First-principles data

Q: What does r2SCAN+rVV10 give for perovskite-phase BaTiO₃ with La occupying 4 of the Ba sites and Ga occupying 4 of the Ti sites in 8 formula units (one SQS, cell shape and volume relaxed to zero stress, space group Cc) (remark: not checked against measurements)?
A: The mean bond length of Ba is 2.824 Å, the shortest bond of Ba is 2.706 Å, the effective coordination number of Ba is 11.7, the largest displacement of Ba from its ideal site is 0.05 Å, the mean bond length of La is 2.692 Å and the shortest bond of La is 2.544 Å.